First-principles data

Within DFT (r2SCAN), PdAg2O2 (No. 71) (at 300 K) is found to have a 50% thermal conductivity accumulation frequency of 112 cm^-1 and a 90% thermal conductivity accumulation frequency of 254 cm^-1.